Calculated properties

[PBEsol] TiCoP (010) surface in Pnma, 3.5 Å thick film: E_vac − EF = 4.40 eV
[MACE-MPA-0 (machine-learned potential)] Cs2AcBiTe4 in P2/m: θD from elastic constants = 141.4 K
[vdW-DF2] Cs2PdF4 in P4/mmm, cesium-site barium, substituted fraction x = 1/8 (remark: doubtful): calculated width of the largest electronic gap close to EF = 1.340 eV
[SevenNet-l3i5 (machine-learned potential)] GaB4P4Sb in I-4, neutral Sb-on-P antisite, 30-atom cell, from the pure elements: defect formation enthalpy ΔHf = 2.05 eV
[LDA] SnGe3Se8 in C2, I substituting for Se (site 4 of 4), 1 in 24 (remark: doubtful: it includes the strain energy of another functional's geometry): ΔE_sub = 0.41 eV
[r²SCAN] Ti2Ni-type Hf2Pt, hafnium-site zirconium (14-fold site), substituted fraction x = 1/16: cell parameter a = 12.46 angstrom, average bond length at the dopant site (2 nearest neighbors) = 2.737 angstrom, relative change in mean atomic volume = 0.230 %
[HISS] Zr3NbPd2, (110) film, about 10 Å thick ({110} on the underlying cubic axes), with Pt for the outermost Pd: calculated electronic band gap = 0.00 eV
[r²SCAN] Nb2CrW2 in C2/m: mean atomic volume = 15.9 Å³/atom